First-principles data

We ran r²SCAN on the Mg3V2O8(130) surface (space group Cmce) and found that its ionization potential (IP) is 7.67 eV.

When the MnWO4(010) surface (space group P2/c) is calculated with r2SCAN+U, the ionization potential (IP) is 6.04 eV.